wurtzite AlN (space group P63mc), Mn on Al's site, charge 0, spin 2, about C3v symmetry, nucleus: Al with 4 N at 1.86 to 1.90 Å, 3.13 Å from the atom with the most spin, mean of 6 alike
functional: PBEsol on HSE06 geometries
²⁷Al nuclear quadrupole coupling constant (NQCC): 2.20 MHz
net unpaired spin inside the atomic Voronoi polyhedron: 0.017 electrons

bixbyite indium sesquioxide, Si$_{\mathrm{In}}$-Si$_{\mathrm{In}}$ pair, ground-state configuration in each charge state
functional: DD-r²SCAN
remark: not checked against measurements
lowest principal value of the defect elastic dipole, q = +2, Fermi energy at the valence-band maximum (expansion positive): -27.7 eV
intermediate principal component of the defect elastic dipole in charge state +2, Fermi energy at the valence-band maximum, positive for a defect that expands the host: -21.3 eV
largest principal elastic dipole component, q = +2, Fermi level referenced to and set at the VBM (positive sign for lattice dilation): -12.2 eV

HfO$_2$:In (Pca2₁, 6.25% cation-site substitution, 1.56% of O sites vacant for charge balance), biaxially strained (+2%) (111) film, single Hf$_{30}$In$_2$O$_{63}$ SQS, coherent polarization reversal by exchange of the polar and nonpolar spacer layers
functional: DFT-LDA
remark: not checked against measurements; the band's highest image may be no saddle; another path to the same state is lower
ferroelectric switching barrier: 100.1 meV per formula unit

AlNTi$_2$ (space group P6$_3$/mmc, hexagonal), V_N–O complex
functional: r²SCAN+rVV10 on rescaled r²SCAN geometries
remark: not checked against measurements
log10 of the vacancy concentration per host atom required to trap 50% of the O at 100 °C: -34.5
log10 of the vacancy concentration per host atom required to trap 50% of the O at 400 °C: -19.4
log10 of the vacancy concentration per host atom required to trap 50% of the O at 800 °C: -12.3

intermediate of the gas-phase ligand exchange Rh(MeCp)(chd) + Al(CH3)3 → Rh(CH3)(chd) + Al(MeCp)(CH3)2, singlet, with both the old and the new bonds; chd: 1,3-cyclohexadiene
functional: ωB97X-D3(BJ)
Rh–C distance (bond broken in the reaction): 2.32 Å
Rh-C Mayer bond order (bond broken by the reaction): 0.80
Al–C distance (bond broken in the reaction): 2.21 Å
Al-C Mayer bond order (bond broken by the reaction): 0.44
Rh-C bond distance (bond that forms during the reaction): 2.15 Å
Mayer bond order (MBO) of the Rh–C bond created during the reaction: 0.68

short-circuited Ag(110)/Hf$_{0.5}$Zr$_{0.5}$O$_2$(001)/Ag(110) capacitor with a polar Pca2_1 film, 8 cation layers, ordered alloy, fcc Ag strained to match the film, abrupt interfaces, single domain, polarization referenced to cubic fluorite, layers numbered along the polarization direction
functional: r²SCAN+rVV10
remark: not checked against measurements; the electrode is strained by up to 6.8%; an electrode reconstructed
out-of-plane polar cation–anion displacement in cation layer 2: 0.28 Å
out-of-plane polar cation–anion displacement in cation layer 3: 0.26 Å
out-of-plane polar cation–anion displacement in cation layer 4: 0.27 Å
out-of-plane polar cation–anion displacement in cation layer 5: 0.28 Å
out-of-plane polar cation–anion displacement in cation layer 6: 0.28 Å
out-of-plane polar cation–anion displacement in cation layer 7: 0.32 Å

α-cristobalite SiO2(101) with 4.9 single silanols per nm², reaction O-Sn(tBu)(NMe2)2* + NH3 → O-Sn(tBu)(NH2)(NMe2)* + HNMe2 (co-reactant's ligand exchange; following O-H* + Sn(tBu)(NMe2)3 → O-Sn(tBu)(NMe2)2* + HNMe2; the grafted Sn is bonded to one O of the surface), 1.63 nm² cell
functional: r²SCAN+rVV10
remark: charges from the smooth valence density
Bader atomic charge on the reacting O centre at the saddle point: -1.52 e
Bader atomic charge on the reacting Sn centre at the saddle point: 1.98 e

one fluorine atom adsorbed on a 1T-phase SnS$_2$ monolayer
functional: rev-vdW-DF2
remark: not checked against measurements; the program warned about an electronic state
ΔE$_{ads}$ from the free atom (negative = exothermic): -1.880 eV

molybdenum disilicide (space group I4/mmm, tetragonal), interstitial Mn (Mn$_{\mathrm{i}}$) diffusion
functional: r²SCAN
remark: not checked against measurements; a lower path may be missing
activation energy for migration within the (001) plane: 2.02 eV

beta-silicon nitride, B$_{\mathrm{Si}}$-Al$_{\mathrm{Si}}$ pair, charge -1, spin 1/2, about Cs symmetry, nucleus: N with 3 Si at 1.73 to 1.75 Å, 2.84 Å from the atom with the most spin, mean of 2 alike
functional: r²SCAN on HSE06 geometries
remark: in a test radical the isotropic part was over 25% off the all-electron value
¹⁴N Fermi contact hyperfine constant: 5.97 MHz
dipolar hyperfine coupling T of ¹⁴N (A∥ = A$_{iso}$ + 2T): 4.15 MHz

a shorted capacitor of polar (Pca21) Hf0.5Zr0.5O2 (001) between Si-ended CoSi2(001) electrodes, 8 cation planes thick, ordered alloy, fluorite-type CoSi2 strained to fit the film, abrupt single-domain model, polarization counted from cubic fluorite, with 1/2 O removed and 1/2 N added for each outermost cation at its top interface
functional: PBEsol on r²SCAN+rVV10 geometries
remark: not checked against measurements; the electrode is strained by up to 5.1%; such voltages were far off in lab checks, mostly with the wrong sign
V$_{bi}$ at D = 0 (top electron barrier minus bottom): 0.19 V

sapphire (aluminium oxide), H$_{\mathrm{i}}$-Y$_{\mathrm{Al}}$ pair, charge +1, atom: Y with 7 O at 2.04 to 3.06 Å, part of the defect
functional: HSE06 ΔSCF on r²SCAN geometries
remark: such values missed their lab check, which had only other elements
Y 3d core-level shift with respect to Y_Al in the 0 charge state: 0.66 eV